Simulation summary

crystal	space group	case	method	remark	result
Hf$_3$GeO$_8$	#121	lattice parameters set to Hf$_3$SiO$_8$ values	MS-PBEl	-	calculated bandgap 5.06 eV
HfTiC	P4/nmm	-	PET-MAD-S 1.6 (machine-learned potential)	without LO-TO splitting	highest Γ-point phonon frequency 468 cm⁻¹